Calculated properties

When (Ca, Zr)-codoped w-AlN with Ca on 16.7% and Zr on 16.7% of cation sites (0 GPa, one Al32Ca8Zr8N48 quasirandom supercell, lowest of the unconstrained ferroelectric switching paths found, 48 formula units) is calculated with r2SCAN+rVV10 (remark: not checked against measurements), the energy barrier for polarization reversal is 32.7 meV per formula unit.

When Pca2₁ ZrO2 ((111)-oriented film under -3% epitaxial (biaxial) strain, coherent switching by the shift-across (SA) path through Pbcm) is calculated with r2SCAN meta-GGA (remark: not checked against measurements), the energy barrier for polarization reversal is 113.3 meV per formula unit and the spontaneous polarisation along c, taken as half the switched charge is 64.7 μC/cm².